DFT results

crystal  space group  system  method  density of states within about 0.4 eV of the Fermi energy [states/eV per atom]
MgY₂In₉  P4/mmm  neutral antisite Y on the In sublattice (Y_In) (site 1 of 4), 24-atom host supercell  GGA-PBEsol  0.496
Cu₂Al₃  P3̄m1  As incorporated on the Cu sublattice (As_Cu), substituted fraction x = 1/12  WC  0.279